- V₂Nb₂C₃ (space group C2/m): r²SCAN near-Fermi-level density of states (DOS, window half-width ≈ 0.2 eV) 0.455 states/eV per atom
- In₃Ag₂Co₂Sb₃ (space group P3m1), at 8 GPa: LDA (VWN) near-Fermi-level density of states (DOS, window half-width ≈ 0.2 eV) 0.499 states/eV per atom
- YPtAlGe (space group Cmcm): r²SCAN near-Fermi-level density of states (DOS, window half-width ≈ 0.2 eV) 0.521 states/eV per atom
- TaSiGe (space group P3₁12), -0.8% uniaxial strain along [0001]: r²SCAN near-Fermi-level density of states (DOS, window half-width ≈ 0.2 eV) 0.319 states/eV per atom, E_strained − E_unstrained 1.316 meV/atom, uniaxial stress (+ tensile, − compressive) -3.589 GPa
- IrAg (space group Pm-3m): r2SCAN+SOC near-Fermi-level density of states (DOS, window half-width ≈ 0.2 eV) 1.624 states/eV per atom
- LaMnOTe2 (space group C2/m): v2-sregTM near-Fermi-level density of states (DOS, window half-width ≈ 0.2 eV) 0.212 states/eV per atom, spin polarization near E_F 74.04 %, max. atomic spin moment m_s 4.087 μB
- zinc-blende MnTe, -1.5% biaxial strain in the (111) plane: GGA-PBEsol near-Fermi-level density of states (DOS, window half-width ≈ 0.2 eV) 0.637 states/eV per atom, Fermi-surface average of v_F 2.145 10⁵ m/s, spin polarization near E_F -54.94 %, max. atomic spin moment m_s 4.235 μB, MCA energy density (+ easy axis, − easy plane) 0.323 MJ/m³, orbital part of the moment on the most strongly magnetic element 0.033 μB [expt.: unstrained MnTe (NiAs type, P63/mmc): ordered moment = 5 μB (for Mn)]
- MoMnFeZn (space group F-43m), -1.5% biaxial strain in the (001) plane: MS2 (remark: doubtful) near-Fermi-level density of states (DOS, window half-width ≈ 0.2 eV) 0.574 states/eV per atom, Fermi-surface average of v_F 2.294 10⁵ m/s, spin polarization near E_F -12.10 %, max. atomic spin moment m_s 3.090 μB, E_strained − E_unstrained 0.742 meV/atom, half-trace of the in-plane stress tensor (compression negative) -0.117 GPa
- Y₂Ru₂Ga₃ (space group C2/m): GAM near-Fermi-level density of states (DOS, window half-width ≈ 0.2 eV) 0.574 states/eV per atom
- CaEuFe₄Si₄ (space group Cmmm), -3% biaxial strain in the (010) plane: GGA-PBEsol (remark: doubtful: the average over energy may be far from the value at the Fermi level itself, and can even change the other way) near-Fermi-level density of states (DOS, window half-width ≈ 0.2 eV) 1.243 states/eV per atom
- Ti₃Cu₂In₃ (space group P-62m), +1.6% biaxial strain in the (0001) plane, other dimensions held: r²SCAN near-Fermi-level density of states (DOS, window half-width ≈ 0.2 eV) 0.631 states/eV per atom, spin polarization near E_F -55.75 %, max. atomic spin moment m_s 0.293 μB
- Au2Al (space group P63/mmc): sX-LDA near-Fermi-level density of states (DOS, window half-width ≈ 0.2 eV) 0.198 states/eV per atom
- Ti₅Co₄Ag (space group P4/mmm): MS0 near-Fermi-level density of states (DOS, window half-width ≈ 0.2 eV) 0.568 states/eV per atom, spin polarization near E_F 52.97 %, max. atomic spin moment m_s 1.296 μB
- LaIn3 (space group Pm-3m), on the lattice of CaIn3: r²SCAN (remark: doubtful) near-Fermi-level density of states (DOS, window half-width ≈ 0.2 eV) 0.584 states/eV per atom, Fermi-surface average of v_F 4.632 10⁵ m/s
- NbWMoSe₆ (space group Cm), -3% biaxial strain in the (010) plane: rVV10 near-Fermi-level density of states (DOS, window half-width ≈ 0.2 eV) 0.439 states/eV per atom, E_strained − E_unstrained 14.73 meV/atom, half-trace of the in-plane stress tensor (compression negative) -3.857 GPa
- Sc₄Pt₃Zn (space group P4/mmm), +1.6% biaxial strain in the (001) plane: r²SCAN near-Fermi-level density of states (DOS, window half-width ≈ 0.2 eV) 0.482 states/eV per atom, half-trace of the in-plane stress tensor (compression negative) 2.945 GPa